Calculated properties

| compound | space group | case | theory | remark | median ħω of optical transitions [eV] |
|---|---|---|---|---|---|
| BaZnO<sub>2</sub> | R-3m, No. 166 | - | r2SCAN meta-GGA | - | 8.009 |
| SnGeSe4 | P2221 | 4 + 4 superlattice | DFT (PBEsol) | - | 4.224 |
| tetragonal BaTiO3 | P4mm | - | HSE06 hybrid DFT | doubtful: two programs disagree under PBEsol | 9.171 |
| BaSrCd2Bi2H2 | P4mm | 1 + 1 superlattice | M08-SO | - | 5.445 |
| RbKCu<sub>2</sub>C<sub>4</sub> | Pmmm, No. 47 | 2/2 SL | HSE06+BSE | - | 3.906 |
| CdO | Fm-3m, No. 225 | - | r2SCAN+D4 | - | 5.802 |
| Be<sub>4</sub>CoAl | F-43m, No. 216 | - | M08-SO | - | 5.392 |
| Rb<sub>2</sub>Pb<sub>2</sub>AsBi | P3m1, No. 156 | - | AM05 | - | 1.962 |
| Rb<sub>6</sub>TeSe<sub>5</sub> | P31m, No. 157 | - | DFT-LDA | - | 5.280 |
| post-perovskite MgGeO3 | Cmcm | - | MS0 | - | 11.39 |
| HfZrSn<sub>2</sub>S<sub>8</sub> | P2/m, No. 10 | 1/1 SL | HSE06+D3(BJ) | - | 5.991 |
| K<sub>6</sub>OSe<sub>2</sub> | P-3m1, No. 164 | - | HSE06+BSE | - | 5.113 |
| Cu<sub>2</sub>AlGaS<sub>4</sub> | I-4, No. 82 | 1/1 SL | HSE06 hybrid DFT | - | 7.420 |
| cubic perovskite CaTiO<sub>3</sub> | - | - | DD-r2SCANH | - | 8.198 |
| PbS<sub>2</sub> | Pnnm, No. 58 | - | r2SCAN meta-GGA | - | 4.077 |
| Pb<sub>3</sub>SnS<sub>2</sub>Te<sub>2</sub> | Cm, No. 8 | - | r2SCAN+rVV10 | - | 2.628 |
| chalcopyrite CuBSe<sub>2</sub> | - | - | DFT (PBEsol) | - | 4.488 |
| Al<sub>2</sub>SeSCl<sub>2</sub> | Pm, No. 6 | - | GW (G₀W₀@HSE06) | - | 9.879 |
| rutile GeO<sub>2</sub> | - | - | HSEsol | - | 12.91 |
| tetragonal PbTiO<sub>3</sub> | - | - | DD-PBE0 | - | 7.921 |
| Al2SbAs | P-421m | 2 + 2 superlattice | HSE06 hybrid DFT | - | 4.738 |
| tetragonal perovskite KNbO<sub>3</sub> | - | - | DFT (PBEsol) | - | 5.275 |
| ZnCdC<sub>2</sub>N<sub>4</sub> | R-3m, No. 166 | 1/1 SL | HSE03 | - | 8.129 |
| Sc<sub>2</sub>AlGaN<sub>4</sub> | Pm, No. 6 | 2/2 SL | HSE06 hybrid DFT | - | 7.457 |